{"formula": "wurtzite AlN", "sg": "P63mc", "case": "Hf on Al's site next to Mg on Al's site, charge +1, spin 1/2, about Cs symmetry, nucleus: Al with 4 N at 1.87 to 1.91 Å, 1.91 Å from the atom with the most spin", "xc": "DD-PBE0 on HSE06 geometries", "remark": "the isotropic part lacks core polarization", "isotropic ²⁷Al hyperfine coupling a [MHz]": -26.9, "axial ²⁷Al hyperfine coupling b (A∥ = a + 2b) [MHz]": 1.06}
{"formula": "sapphire (Al2O3)", "case": "Ag in an interstitial position, charge +2, spin 1/2, about Ci symmetry, nucleus: Al with 6 O at 1.80 to 2.10 Å, 2.87 Å from the atom with the most spin, mean of 2 alike", "xc": "r2SCAN on HSE06 geometries", "remark": "the isotropic part lacks core polarization", "isotropic ²⁷Al hyperfine coupling a [MHz]": -4.08, "axial ²⁷Al hyperfine coupling b (A∥ = a + 2b) [MHz]": 0.43}